DFT results

## AlN(0001) with co-adsorbed H on surrounding sites, reaction OH* + H* → H2O(g) (recombinative desorption) at two neighbouring top atoms (Al-OH and Al-H), three-quarters of the surface atoms H-terminated, A = 1.00 nm² per cell
transition-state theory on ωB97M-V//r²SCAN+rVV10 results
remark: r2SCAN+rVV10 missed its lab check on barriers; a higher saddle may lie on the way; the products lie above the transition state
log10 of the rate constant in s⁻¹ at 1100 °C: 3.7
log10 of the rate constant in s⁻¹ at 1350 °C: 5.1
log10 of the rate constant in s⁻¹ at 1600 °C: 6.1

## amorphous HfO2 on monolayer WS2, Hf atom (bonded to 5 O at 2.07 to 2.17 Å and 1 Hf at 3.42 Å; 1.9 Å from the defect's centre; 5.0 Å into the amorphous HfO2 from the interface) at an O vacancy (charge 0; 3.2 Å into the amorphous HfO2 from the interface) in a stack
PBEsol ΔSCF on HSE06+D3(BJ) geometries results
remark: atoms' shifts narrowly missed their lab check; one small model of the interface; the frozen core made Hf's shifts 21% too large in test molecules
Hf 4f core-electron binding energy shift (ΔCEBE), zeroed at the interior average of the amorphous HfO2 film without the defect: -0.41 eV
initial-state component of the Hf 4f binding-energy shift, referenced to the average peak position inside the pristine a-HfO2: 0.06 eV
Hf 4f binding energy shift arising from final-state effects, relative to the average line inside the amorphous HfO2 in the absence of the defect: -0.47 eV

## CH3CH2I* → C2H5* + I* on Mo(110) precovered with 3.6 PF3/nm², cell cross-section 1.12 nm^2
optB88-vdW//rev-vdW-DF2 results
remark: not checked against measurements
energy change of the surface reaction, each species adsorbed on its own: -1.90 eV

## Ge in Fd-3m, cubic, ordered Ga-for-Ge substitution (1 per 16 Ge sites), Ge15Ga (R3m), uncharged cell, stretched in the [111] direction with all other strains free to relax
r²SCAN results
lateral strain in the [1-10] direction at 15% elongation: -1.7 %
lateral strain in the [1-10] direction at 17.5% elongation: -1.8 %
lateral strain in the [1-10] direction at 18.6% elongation: -1.9 %
lateral strain in the [1-10] direction at 20% elongation: -2.0 %
lateral strain in the [1-10] direction at 22.5% elongation: -2.3 %